First-principles data

m-hafnium dioxide, Ti_Hf–Zr_Hf pair, charge +1, spin 1/2, about C1 symmetry, nucleus: O with 1 Ti at 1.88 Å and 2 Hf at 2.16 to 2.21 Å, 2.59 Å from the atom with the most spin; DD-PBE0 on HSE06 geometries; isotropic ¹⁷O hyperfine constant A_iso: -14.4 MHz; ¹⁷O dipolar hyperfine coupling T (A∥ = a_iso + 2T): -15.8 MHz; CQ(¹⁷O): -2.05 MHz; Voronoi spin population of the atom: 0.095 electrons
ordered Hf0.5Zr0.5O2 (space group Pc), F_O–F_O pair, polar orthorhombic phase, Hf and Zr in alternate (001) planes, charge +1, spin 1/2, on the O site with 1 Hf and 2 Zr at a mean 2.11 Å and the O site with 2 Hf and 1 Zr at a mean 2.11 Å, about C1 symmetry, nucleus: O with 2 Zr at 2.13 to 2.14 Å and 2 Hf at 2.13 to 2.28 Å, 2.13 Å from the atom with the most spin; PBEsol on HSE06 geometries (remark: this charge is never the stable one); isotropic ¹⁷O hyperfine constant A_iso: -0.58 MHz; ¹⁷O dipolar hyperfine coupling T (A∥ = a_iso + 2T): -5.10 MHz; CQ(¹⁷O): 0.90 MHz; Voronoi spin population of the atom: 0.061 electrons
monoclinic ZrO2 (space group P21/c), C on O's site next to Hf on Zr's site, charge +1, spin 1/2, on the O site with 3 Zr at a mean 2.09 Å, about C1 symmetry, nucleus: O with 3 Zr at 2.13 to 2.29 Å and 1 Hf at 2.14 Å, 2.68 Å from the atom with the most spin; DD-PBE0 on HSE06 geometries; isotropic ¹⁷O hyperfine constant A_iso: -6.13 MHz; ¹⁷O dipolar hyperfine coupling T (A∥ = a_iso + 2T): -2.01 MHz; CQ(¹⁷O): -0.84 MHz; Voronoi spin population of the atom: 0.014 electrons
α-aluminium oxide (space group R-3c), point defect Ir_Al, charge -3, spin 1/2, about C1 symmetry, nucleus: O with 4 Al at 1.84 to 2.02 Å, 2.76 Å from the atom with the most spin; DD-PBE0 on HSE06 geometries (remark: this charge is never the stable one); isotropic ¹⁷O hyperfine constant A_iso: -77.9 MHz; ¹⁷O dipolar hyperfine coupling T (A∥ = a_iso + 2T): -9.32 MHz; CQ(¹⁷O): 2.31 MHz; Voronoi spin population of the atom: 0.079 electrons